| formula | symmetry | functional | ρ [g/cm3] | decomposition energy ΔE_d (compound minus competing phases) [meV per atom] | cohesive energy E_c [eV/atom] | total DOS at the Fermi energy [per eV per atom] |
|---|---|---|---|---|---|---|
| ThCu2 | P6/mmm | r²SCAN+rVV10 | 10.51 | -29 | 5.04 | 0.60 |
| PdIn2 | Fm-3m | r2SCAN | 8.54 | 9 | 3.45 | 0.37 |